Simulation summary

compound, symmetry, system, method, outer atoms move out from slab middle (Y) [Å]
Te2Y, "P4/nmm, #129", "(100) surface, a half layer of Te2Y termination above Te2Y", r2SCAN+rVV10, -0.57